Simulation summary

Mn1 Sc2 Si2 Ti1 (P-4m2, no. 115) was studied in r²SCAN, where its average atomic basin volume of scandium from Bader analysis equals 11.9 Å³, its average atomic basin volume of titanium from Bader analysis equals 11.2 Å³, its average atomic basin volume of manganese from Bader analysis equals 15.6 Å³ and its average atomic basin volume of silicon from Bader analysis equals 26.8 Å³. Pd3 Y3 Zn8 (Immm, no. 71) was studied in r²SCAN, where its average atomic basin volume of yttrium from Bader analysis equals 15.8 Å³, its average atomic basin volume of palladium from Bader analysis equals 20.5 Å³ and its average atomic basin volume of zinc from Bader analysis equals 17.1 Å³. Within r²SCAN, Al2 Au6 Pd1 (C2/m, no. 12) is found to have an unscreened plasma energy of the conduction electrons of 6.28 eV, a minimum unscreened plasma energy over polarizations of 5.65 eV, a LSPR quality factor −ε′/ε″ (λ = 633 nm) of 0.94, a solar-weighted absorptance of an optically thick sample of 27 %, a luminous transmittance of a 10 nm thick film of 34 % and a width of the hyperbolic frequency range of 0.00 eV. Within r²SCAN, Bi1 S6 Sc3 (P2_1/m, no. 11) is found to have an avg. Bader charge (Bi) of 1.45 e, an avg. Bader charge (Sc) of 1.89 e and an avg. Bader charge (S) of -1.18 e. ordered Ba0.5Ca0.5CdF4 (Pmmm, no. 47) was studied in r²SCAN, where its distance to the convex hull equals 59 meV atom⁻¹, its cohesive energy (E_coh) equals 4.40 eV/atom and its ρ_calc equals 5.22 g/cc. Mo2Te3Se (P3m1) was studied in HSE06, where its calculated minimum direct energy gap equals 1.14 eV, its calculated band gap with SOC equals 0.94 eV and its calculated smallest direct gap including spin–orbit coupling (SOC) equals 0.94 eV. Ti6TaNb2 (Ibam) was studied in r²SCAN, where its E_f equals 0.07 eV/atom. Ni1 Sb2 Y6 (P-62m, no. 189) was studied in r2SCAN+rVV10, where its density of states at the Fermi level with spin-orbit coupling equals 0.57 per eV per atom. Within r²SCAN, monoclinic LiYO2 is found to have an electron mass 8° off the [10−1] direction of 0.41 m_e, an electron effective mass along [010] of 0.56 m_e and an electron mass 9° off the [101] direction of 0.58 m_e. Within r2SCAN+rVV10, C10H8ClMnN3O2 (P-1, no. 2) is found to have a shortest C–H bond length of 1.08 angstrom, a shortest C–O bond length of 1.26 angstrom, a shortest C–N bond length of 1.34 angstrom, a shortest N–N distance of 1.34 angstrom, a shortest Mn–N bond length of 2.19 angstrom and a shortest Mn–Cl bond length of 2.48 angstrom. Ca12Be17O29 (F-43m) was studied in r²SCAN, where its stiffness coefficient c11 equals 201 GPa, its stiffness coefficient c12 equals 68.6 GPa and its stiffness coefficient c44 equals 65.9 GPa. La2Cu3Si (Fmmm) was studied in r²SCAN, where its width of the hyperbolic frequency range equals 0.00 eV and its interband ε_2 averaged over 800–2500 nm equals 41. Within r²SCAN, Al1 Ru1 Ta1 V1 (F-43m, no. 216) is found to have a net spin moment of 0.75 Bohr magnetons per atom. Mn1 O24 P6 Zr4 (R-3, no. 148) was studied in r2SCAN+U, where its distance to the convex hull equals 2 meV atom⁻¹ and its ρ_calc equals 3.30 g/cc. Within r2SCAN+rVV10, S2 Te1 V1 (P2/m, no. 10) is found to have a D(E_F) of 0.38 per eV per atom. Ge1 Ni7 (Fm-3m, no. 225) was studied in r2SCAN+SOC, where its spin contribution to the magnetization equals 0.51 T.